{"formula": "Mn4AuZn3", "sg": "P4/mmm", "xc": "DFT-PBEsol", "net moment [μB/atom]": 1.73}
{"formula": "K4Br3Cl", "sg": "Pm-3m", "xc": "DFT-PBE", "density [g/cm³]": 2.459, "mean distance to the nearest neighbour [Å]": 3.315, "lattice constant a [Å]": 6.630, "mean distance from the K site to its 6 nearest neighbours [Å]": 3.315}
{"formula": "Bi2PbMg", "sg": "P4/mmm", "case": "-1.2% (001) biaxial strain", "xc": "DFT-PBEsol", "strain normal to the (001) plane [%]": 1.196}
{"formula": "In7Ga", "sg": "Cmmm", "xc": "DFT-PBEsol", "remark": "doubtful: it includes the strain energy of another functional's geometry", "energy of formation [eV/atom]": 0.03}
{"formula": "GaAlNAs", "sg": "Pmm2", "case": "on the lattice of GaAlNP", "xc": "DFT-PBE", "density of states within about 0.2 eV of the Fermi level [states/eV per atom]": 0.138, "shear modulus (Hill average) [GPa]": 48.54, "Young's modulus (Hill average) [GPa]": 129.4, "Poisson's ratio (Hill average)": 0.333, "longitudinal speed of sound in a polycrystal [km/s]": 6.252, "transverse speed of sound in a polycrystal [km/s]": 3.126}
{"formula": "NiPdPtFe", "sg": "Pmmm", "case": "+2.4% (100) biaxial strain", "xc": "PET-OMat-S (machine-learned potential)", "energy relative to the unstrained cell [meV/atom]": 9.822, "mean in-plane stress, positive in tension [GPa]": 4.447}
{"formula": "Si2GeN4", "sg": "P21/m", "case": "+1% [010] uniaxial strain", "xc": "PET-OMAD-S+D3(BJ) (machine-learned potential)", "remark": "without LO-TO splitting", "top optical phonon [cm-1]": 1008}
{"formula": "AlB5N6", "sg": "P3m1", "case": "-1% uniaxial strain along [1-100]", "xc": "DFT-PBE", "energy relative to the unstrained cell [meV/atom]": 1.529, "uniaxial stress, positive in tension [GPa]": -6.998}
{"formula": "Ti4Si3Ge", "sg": "P2/m", "case": "+2.4% (001) biaxial strain", "xc": "DFT-r2SCAN", "density of states within about 0.2 eV of the Fermi level [states/eV per atom]": 0.493}
{"formula": "Pd8PI", "sg": "P-4", "xc": "DFT-HSE06", "calculated band gap [eV]": 0.00}
{"formula": "Nb4HfN5", "sg": "I4/mmm", "case": "3 GPa", "xc": "PW91", "density of states within about 0.2 eV of the Fermi level [states/eV per atom]": 0.374}
{"formula": "Ga2BAs3", "sg": "P3m1", "case": "+3.6% biaxial strain parallel to (10-10), zero out-of-plane strain", "xc": "PET-MAD-S 1.6 (machine-learned potential)", "energy relative to the unstrained cell [meV/atom]": 29.96, "mean in-plane stress, positive in tension [GPa]": 6.213}
{"formula": "HfZr3O8", "sg": "P4/mmm", "xc": "r2SCAN+SOC", "hole mass (harmonic mean over directions) [m_e]": 0.719}
{"formula": "A15 IrMo3", "case": "-1.2% (001) biaxial strain", "xc": "MACE-MPA-0 (machine-learned potential)", "volume [Å³/atom]": 15.0}
{"formula": "MoCo2Ba3O9", "sg": "P63/mmc", "xc": "PBE+U", "net moment [μB/atom]": 0.00}
{"formula": "Ga2AlN3", "sg": "P3m1", "xc": "DFT (LDA)", "elastic Debye temperature [K]": 694.9}
{"formula": "ZnCdSeTe", "sg": "I-4m2", "xc": "B3LYP", "calculated band gap [eV]": 1.42}
{"formula": "MoTiS2Se2", "sg": "P-6m2", "xc": "DFT (LDA)", "remark": "doubtful: it includes the strain energy of another functional's geometry", "energy of formation [eV/atom]": -1.02}
{"formula": "2H-silicon carbide", "sg": "P63mc", "case": "wurtzite starting geometry", "xc": "EDIP (force field)", "energy relative to the P3m1 structure [meV/atom]": 0.00}
{"formula": "Cd4S3Se", "sg": "P-43m", "case": "-2% [110] uniaxial strain", "xc": "GLLB-SC", "calculated band gap [eV]": 1.87}
{"formula": "PdFeMn", "sg": "I4mm", "case": "[001], [100] shear strain component = +1.2%", "xc": "DFT-PBE", "net moment [μB/atom]": 0.00}
{"formula": "W6TaTi", "sg": "Pmmm", "case": "+1.6% biaxial strain parallel to (001), zero out-of-plane strain", "xc": "SCAN", "density of states within about 0.2 eV of the Fermi level [states/eV per atom]": 0.525}
{"formula": "LaBa2SbO6", "sg": "R-3", "xc": "DFT-PBE", "density [g/cm³]": 6.348, "mean distance to the nearest neighbour [Å]": 2.212, "lattice constant a [Å]": 6.185, "lattice constant c [Å]": 14.96, "mean distance from the La site to its 6 nearest neighbours [Å]": 2.376}
{"formula": "AuIn2", "sg": "Fm-3m", "measured": "density 10.3 g/cm³", "xc": "DFT-PBEsol", "remark": "doubtful", "density [g/cm³]": 10.17}